{"compound": "RuO4 (ruthenium oxide)", "space_group": "No. 121", "method": "GLLB-SC", "calculated smallest direct gap [eV]": 4.420}
{"compound": "intermetallic AuAg", "space_group": "No. 11", "method": "EAM (force field)", "bulk elastic modulus [GPa]": 132}